Simulation summary

Compound & Space group & Theory & Remark & Result \\
\hline
C$_{13}$H$_{22}$O$_5$ & P$\bar{1}$ & r2SCAN+rVV10 & - & energy above hull 144 meV/atom; cohesive energy 4.50 eV/atom; density 1.39 g/cm³ \\
zirconium titanate & I4$_1$md & r2SCAN meta-GGA & - & volume 11.6 Å³/atom \\
InSn$_2$I$_5$ & I4/mcm & r2SCAN+rVV10 & - & electron mass (in the ab plane) 0.22 m_e \\
Pd$_3$In$_7$ & Im$\bar{3}$m & r2SCAN meta-GGA & metallic, and in good metals electrons carry most of the heat & electronic thermal conductivity by Wiedemann Franz at 300 K 58 W/(m K); bulk over shear modulus 1.96; longitudinal sound speed 4.08 km/s; transverse sound speed 2.25 km/s; mean sound speed 2.51 km/s; Debye temperature 269 K; minimum lattice thermal conductivity 0.62 W/(m K) \\